First-principles data

compound  symmetry  case  experimental value  theory  remark  result
theta-Al$_{2}$O$_{3}$  -  $\mathrm{Mg_{Al}}$ defect (6-fold site), 1 in 12  -  DFT-r2SCAN  -  net magnetic moment of the simulation cell (spin only) 1 μB; maximum site-projected spin moment 0.122 μB
Li2CaI4  C2/m  -  -  LAK  doubtful: it includes the strain energy of another functional's geometry  formation energy per atom -1.69 eV atom⁻¹
orthorhombic Ru$_{3}$Rh  Imm2  (100)-oriented surface, 6.7 Å film  -  DFT-r2SCAN  -  electron work function 4.49 eV
tetragonal Ti$_{5}$Ru$_{4}$Cu  P4/m  (101)-oriented surface, 11.1 Å film  -  r2SCAN+SOC  -  near-Fermi-level density of states (DOS, window half-width ≈ 0.2 eV) 0.753 states/eV per atom
V2Ni3  Cmcm  -  -  DFT-HSE06  -  computed band-gap energy 0.00 eV
cubic Co  Fm-3m  (111)-oriented surface, 4.0 Å film  bulk Co (A1, Fm-3m): band gap = 0 eV (metallic, no gap)  PBEsol+DMFT  -  computed band-gap energy 0.00 eV
tetragonal CaRuIrSi$_{2}$  I-4m2  (100)-oriented surface, 8.2 Å film  -  DFT-r2SCAN  -  surface energy γ 2.08 J m-2
Pb4CdS3Se2  I4mm  (100) surface, 4.2 Å film  -  DFT-r2SCAN  -  ⟨d$_{NN}$⟩ 2.705 angstrom; geometric slab thickness excluding atomic radii 5.164 angstrom; closest atom–atom distance 2.611 angstrom
cubic BaPtGa  P2$_{1}$3  (001)-oriented surface, 13.6 Å film  -  AM05  -  near-Fermi-level density of states (DOS, window half-width ≈ 0.2 eV) 0.580 states/eV per atom
orthorhombic GeS$_{2}$  Fdd2  $\mathrm{Pt_{Ge}}$ defect (site 2 of 2), 1 in 12  undoped GeS2 (amorphous, glass): optical gap = 3.2 eV (approximate)  DFT-PBEsol  doubtful  computed max. energy gap near E$_{F}$ 0.958 eV
monoclinic Hg$_{2}$ZnTe$_{3}$  Cc  -  -  DFT-r2SCAN  -  formation energy per atom -0.31 eV atom⁻¹
monoclinic CoPtSe$_{4}$  P2/m  sheet, 2 layers  -  rVV10  -  electron work function 5.57 eV
rhombohedral K$_{3}$TaSeTe$_{3}$  R3m  $\mathrm{Te_{Ta}}^{×}$ defect, 32-atom cell  -  DFT-HSE06  -  average outward displacement of the defect's nearest neighbors 0.205 angstrom; largest host-atom relaxation distance 0.246 angstrom
orthorhombic MgCdS$_{2}$  Pna2$_{1}$  (100)-oriented surface, 3.5 Å film  -  HSEsol  -  computed band-gap energy 3.80 eV
Ti4MoC4N  R-3m  neutral H interstitial, 40-atom cell  -  DFT-r2SCAN  -  near-Fermi-level density of states (DOS, window half-width ≈ 0.4 eV) 0.272 states/eV per atom
AgAlO$_{2}$  -  (100) film, about 11 Å thick, with Au for the outermost Ag  -  MS0  -  ionization energy 6.06 eV